Relaxed structures from a DFT study of the aqueous equilibrium [Sn(H3SiO4)(OH)3(H2O)2] ⇌ [Sn(H3SiO4)(OH)4(H2O)]⁻ + H⁺; ligand, in any protonation state: silicate

They can include metastable forms and fragments. Learned potentials proposed many of the starting structures.

A dissolved species (9 H, 9 O, 1 Si and 1 Sn atoms, charge -1, singlet), relaxed in B3LYP-D4 in a continuum of water:
20
pbc="F F F"
Sn -0.434 0.47 0.801
O 0.122 -1.208 -0.285
Si 0.549 -1.141 -1.843
O -0.711 -0.55 -2.732
O 0.983 -2.59 -2.487
O 1.9 -0.212 -2.016
O 1.033 -0.401 2.407
O -1.821 -0.627 1.817
O -0.74 2.075 2.032
O 1.32 1.338 0.134
O -1.649 1.071 -0.763
H -1.207 0.116 -2.186
H 0.282 -3.24 -2.645
H 1.895 0.491 -1.316
H 1.74 0.222 2.647
H 0.586 -0.624 3.241
H -1.908 -1.502 1.408
H -1.581 1.974 2.504
H 1.264 2.305 0.164
H -1.624 2.033 -0.882

A dissolved species (7 H, 8 O, 1 Si and 1 Sn atoms, charge -1, singlet), relaxed in B3LYP-D4 in a continuum of water:
17
pbc="F F F"
Sn -0.396 0.237 -1.138
O -0.62 -1.137 3.363
Si 0.067 -0.653 1.953
O -0.979 -0.347 0.76
O 0.95 0.709 2.261
O 1.033 -1.922 1.534
O 0.505 1.82 -0.231
O -2.352 0.318 -1.598
O 0.265 0.715 -3.019
O 0.683 -1.481 -1.186
H 1.274 -1.513 -1.955
H 1.099 2.284 -0.843
H -2.458 0.551 -2.534
H 0.965 1.3 1.471
H -0.101 1.567 -3.305
H -1.044 -0.462 3.913
H 1.109 -1.986 0.554

A dissolved species (9 H, 9 O, 1 Si and 1 Sn atoms, charge -1, singlet), relaxed in B3LYP-D4 in a continuum of water:
20
pbc="F F F"
Sn -0.806 -0.921 -0.747
O 1.07 -0.166 0.78
Si 0.994 1.415 1.325
O -0.377 1.583 2.189
O 1.069 2.286 -0.042
O 2.193 1.802 2.358
O -1.949 0.329 0.435
O -2.336 -1.509 -1.944
O 0.635 -2.031 -1.693
O -0.973 -2.243 0.803
O -0.212 0.795 -1.762
H 1.063 -0.871 1.449
H -1.128 1.159 1.679
H 0.604 1.82 -0.81
H 3.098 1.878 2.022
H -2.336 1.033 -0.108
H -2.008 -2.023 -2.699
H 1.509 -1.839 -1.32
H -0.465 -3.041 0.593
H 0.356 0.542 -2.506

A dissolved species (9 H, 9 O, 1 Si and 1 Sn atoms, charge -1, singlet), relaxed in B3LYP-D4 in a continuum of water:
20
pbc="F F F"
Sn -0.68 -0.652 -0.433
O 0.561 1.01 -0.5
Si 1.001 1.827 0.824
O -0.331 2.433 1.581
O 1.86 0.826 1.818
O 1.919 3.158 0.529
O 0.91 -1.584 -1.873
O -1.935 0.356 0.869
O -1.675 -2.439 -0.457
O -1.571 -0.082 -2.176
O 0.621 -1.426 0.977
H -1.08 1.79 1.472
H 1.54 -0.106 1.693
H 2.84 3.021 0.266
H 0.531 -1.87 -2.721
H 1.336 -2.373 -1.495
H -2.3 -0.239 1.542
H -2.443 -2.386 -1.046
H -1.281 0.813 -2.412
H 0.178 -2.077 1.541

A dissolved species with 12 outer waters (33 H, 21 O, 1 Si and 1 Sn atoms, charge -1, singlet), relaxed in B3LYP-D4 in a continuum of water:
56
pbc="F F F"
Sn 0.117 0.761 0.738
O 0.563 -1.017 -0.25
Si 1.195 -1.06 -1.742
O 0.171 -0.265 -2.772
O 1.431 -2.572 -2.313
O 2.68 -0.34 -1.737
O 1.271 -0.116 2.396
O -1.605 -0.068 1.529
O -0.094 2.471 1.887
O 1.957 1.47 0.108
O -0.902 1.391 -0.958
H -0.299 0.461 -2.271
H 0.623 -3.161 -2.315
H 2.647 0.437 -1.112
H 1.509 0.578 3.068
H 0.945 -0.921 2.904
H -2.247 -0.177 0.797
H -0.982 2.503 2.297
H 1.907 2.415 -0.102
H -0.827 2.355 -1.147
O 1.692 2.107 3.863
H 1.26 2.126 4.73
H 0.999 2.41 3.216
O -2.244 -1.723 -3.036
H -2.689 -1.226 -2.312
H -1.395 -1.239 -3.131
O 3.091 -2.735 -4.611
H 3.499 -1.846 -4.528
H 2.487 -2.775 -3.841
O -1.927 -2.392 2.745
H -2.793 -2.436 3.175
H -1.857 -1.484 2.326
O -0.872 -3.949 -2.085
H -1.477 -3.237 -2.403
H -0.878 -3.863 -1.102
O 0.808 4.66 0.667
H 0.558 5.452 1.166
H 0.45 3.888 1.189
O -2.708 1.914 3.003
H -2.621 1.704 3.944
H -2.384 1.104 2.527
O -3.113 -0.087 -0.94
H -3.943 0.411 -0.978
H -2.385 0.587 -1.049
O -0.442 -3.418 0.579
H -0.081 -2.525 0.352
H -1.088 -3.242 1.292
O 0.548 -2.247 3.787
H 0.56 -2.039 4.734
H -0.407 -2.382 3.558
O -0.604 4.097 -1.592
H -0.115 4.41 -0.789
H -1.449 4.569 -1.572
O 4.126 -0.148 -4.06
H 3.617 -0.126 -3.214
H 3.717 0.534 -4.614
